Simulation summary

1. monoclinic VSn₃S₄Te₄ (space group #5): r2SCAN (remark: doubtful: it includes the strain energy of another functional's geometry) enthalpy of formation -0.36 eV atom⁻¹
2. NbCu2 (space group Immm): HSE06 enthalpy of formation 0.15 eV atom⁻¹